Simulation summary

| crystal | symmetry | case | theory | remark | lowest phonon scattering resonance frequency (sharp or broad) from phase-shift analysis [THz] |
|---|---|---|---|---|---|
| alpha-Al2O3 | R-3c | interstitial Mg, charge +2 | PBEsol (partly with r2SCAN force constants) + T-matrix | not checked against measurements; the defect's scattering is probably a little low; a charged defect's resonance can depend on the cell's size | 7.0 |
| beta-Si3N4 | P63/m | Sn on Si's site, neutral | PBEsol (partly with r2SCAN force constants) + T-matrix | not checked against measurements; this method makes the pure crystal's conductivity far too high | 3.8 |
| diamond-cubic Ge | Fd-3m | Nb on Ge's site, charge +1, Nb relaxed off the site, like an interstitial beside a vacancy | r2SCAN + T-matrix | not checked against measurements; rough, as its electronic state depends on the k-points | 1.7 |
| MgO | Fm-3m | interstitial H, charge -1 | HSE06 (partly with r2SCAN force constants) + T-matrix | not checked against measurements; the defect's scattering is probably a little low; a charged defect's resonance can depend on the cell's size | 6.4 |
| 4H-SiC | P63mc | Be on C's site, 4H polytype, quasi-cubic (k) C site, charge +4, Be relaxed off the site, like an interstitial beside a vacancy | r2SCAN + T-matrix | not checked against measurements; the defect's scattering is probably a little low; a charged defect's resonance can depend on the cell's size | 4.6 |
| c-BN | - | Mo incorporated on the B sublattice (Mo(B)), charge state +1, 2 unpaired electrons | PBEsol (partly with r2SCAN force constants) + T-matrix | not checked against measurements; the defect's scattering is probably a little low; a charged defect's resonance can depend on the cell's size; leaves out scattering by the defect's spin or reorientation; from a small supercell, whose images affect the defect strongly | 4.3 |
| cubic diamond (C) | - | substitutional Sn (Sn(C)), neutral charge state | PBEsol (partly with r2SCAN force constants) + T-matrix | not checked against measurements; from a small supercell, whose images affect the defect strongly | 6.3 |
| wurtzite ZnO | P63mc, hexagonal | Sr incorporated on the Zn sublattice (Sr(Zn)), neutral charge state | PBEsol (partly with r2SCAN force constants) + T-matrix | not checked against measurements | 1.8 |
| 2H-AlN | - | interstitial Fe atom (Fe(i)), charge state +2 | r2SCAN + T-matrix | not checked against measurements; the defect's scattering is probably a little low; a charged defect's resonance can depend on the cell's size | 7.0 |
| diamond cubic Si | Fd-3m | Te on Si's site, charge +2 | HSE06 (partly with r2SCAN force constants) + T-matrix | not checked against measurements | 2.8 |
| cubic BAs | F-43m | Mo on B's site, charge +1, 2 unpaired electrons | PBEsol (partly with r2SCAN force constants) + T-matrix | not checked against measurements; leaves out scattering by the defect's spin or reorientation; from a small supercell, whose images affect the defect strongly | 2.3 |